the reaction H2* → 2 H* on Mo(321) precovered with 7.2 C per nm² (1.11 nm² cell) was studied in rev-vdW-DF2 (remark: this method missed its lab check on clean surfaces' barriers; the surface itself rearranges), where its activation energy from the adsorbed reactant equals 0.08 eV, its activation energy of the reverse reaction from the separately adsorbed products equals 0.81 eV and its transition-state energy relative to the gas-phase reactant equals -0.42 eV.
Within rev-vdW-DF2, *CCHCCHO → *CCHCCO + *H over Ru(10-15) (remark: this method missed its lab check) is found to have an activation energy from the adsorbed reactant of 0.99 eV.
Within RPBE//rev-vdW-DF2, Ir(C₂H₅)F₅* → IrF₅* + C₂H₅* on Ir(111) (remark: only an estimate, as no saddle converged) is found to have an activation energy from the adsorbed reactant of 1.90 eV.
the reaction Rh(acac)3* → Rh(acac)2* + acac* on Rh(111) precovered with 3.8 NH per nm² (1.57 nm² cell, acac: acetylacetonate) was studied in RPBE//rev-vdW-DF2 (remark: only an estimate, as no saddle converged; the reactant is unbound in this method, so this means little), where its activation energy from the adsorbed reactant equals 0.96 eV.
PF₂(a) → PF(a) + F(a) on the Si-terminated (112) face of the tetragonal polymorph of MoSi₂ was studied in RPBE//rev-vdW-DF2, where its activation energy from the adsorbed reactant equals 0.86 eV.